First-principles data

According to PBEsol, a Pt_Ir center (site 1 of 3) in MgSc₆Ir₅ (C2/m, no. 12) (1 in every 10 substituted) has a substitution energy of -0.4 eV.

At the r²SCAN level, Na substituting for Ca in CaCl2 (P42/mnm) (1 in 8) shows a substitution energy of 5.2 eV.

According to MACE-MPA-0 (machine-learned potential), a Ca_Sn center in ilmenite CdSnO₃ (1 in every 8 substituted) has a substitution energy of 0.4 eV.

According to PET-OMat-S (machine-learned potential), an Al_Ni center in hcp Ni (1 in every 36 substituted) has a substitution energy of -1.6 eV.

According to r2SCAN+D4, a Ba_Rb center (site 2 of 2) in ordered Cs₀.₂Rb₀.₈Br (Immm, no. 71) (1 in every 12 substituted) (remark: doubtful: it includes the strain energy of another functional's geometry) has a substitution energy of 0.8 eV.

At the PBEsol level, V substituting for W in WAs2 (C2/m) (1 in 12) shows a substitution energy of -1.1 eV.

According to r2SCAN+SOC, Pt substituting for Pd in La2Ir3PdAl4 (P-4m2) (1 in 4) (remark: doubtful: it includes the strain energy of another functional's geometry) has a substitution energy of -0.6 eV.

At the r2SCAN+D3(BJ) level, a Cl_Se center (site 3 of 7) in ordered In₀.₂₅Ga₀.₇₅Se₀.₈₇₅S₀.₁₂₅ (P3m1, no. 156) (1 in every 21 substituted) shows a substitution energy of 1.0 eV.

At the SevenNet-0 (machine-learned potential) level, a Sn_In center in Au₃Ag₇In₂ (P2/m, no. 10) (1 in every 4 substituted) shows a substitution energy of 0.0 eV.

According to r²SCAN, Ta substituting for Ti in TiCoSi (P-62m) (1 in 9) has a substitution energy of 0.5 eV.

At the PBEsol level, a S_As center (site 1 of 4) in Ga₂AlBAs₄ (Cm, no. 8) (1 in every 36 substituted) (remark: doubtful) shows a substitution energy of -0.3 eV.

According to PBEsol, a Fe_Pt center (site 2 of 4) in Zr₂NbPt₉ (P4/mmm, no. 123) (1 in every 18 substituted) has a substitution energy of 0.9 eV.

At the r²SCAN level, an Al_Ge center (site 3 of 3) in ordered Ge₀.₇₅Si₀.₂₅ (Pmc2₁, no. 26) (1 in every 24 substituted) shows a substitution energy of 0.4 eV.

According to r2SCAN+SOC, a Cl_B center in CuAl2-type Cr₂B (1 in every 8 substituted) has a substitution energy of 4.5 eV.

At the r2SCAN+rVV10 level, a Ni_Pt center (next to 8 Pt and 4 V) in TiVPt₆ (P4/mmm, no. 123) (1 in every 24 substituted) (remark: doubtful: it includes the strain energy of another functional's geometry) shows a substitution energy of 0.5 eV.

According to MACE-MPA-0 (machine-learned potential), a Zn_Mo center in MoAl₅ (R3̄c, no. 167) (1 in every 8 substituted) has a substitution energy of 2.3 eV.